compound	symmetry	theory	bulk modulus [GPa]
orthorhombic YbMgAu intermetallic	Pnma	DFT-r2SCAN	62
monoclinic LaIr2Sn2 intermetallic	P2_1/m	DFT-r2SCAN	126
rhombohedral Sr3YIr8 intermetallic	R3m	DFT-r2SCAN	171
hexagonal BaH2 (barium hydride)	P6_3/mmc	DFT-r2SCAN	34
PdGeTe4	P2/m	r²SCAN+rVV10	65
orthorhombic CaAg4Al intermetallic	Cmmm	DFT-r2SCAN	78
monoclinic RbZn(HSeO3)2Br	P2/c	DFT-r2SCAN	27
Ca2MgPd3Ge4	P-4m2	DFT-r2SCAN	86
AgCrF6	P-1	r²SCAN+U	31
tetragonal YRh3P (yttrium rhodium phosphide)	I4mm	DFT-r2SCAN	181
tetragonal La2Pt2Bi intermetallic	P4/mbm	r²SCAN+rVV10	92
rhombohedral PtS2 (platinum sulfide)	R-3m	r²SCAN+rVV10	48
monoclinic Pd8Al2Te (palladium aluminum telluride)	C2/m	DFT-r2SCAN	133
monoclinic Cs2Tl2PtO6 (cesium thallium platinum oxide)	C2/m	DFT-r2SCAN	72
monoclinic Fe3Pd4 intermetallic	C2/m	DFT-r2SCAN	176
tetragonal Pd9Pt2Zn intermetallic	P4/mmm	DFT-r2SCAN	192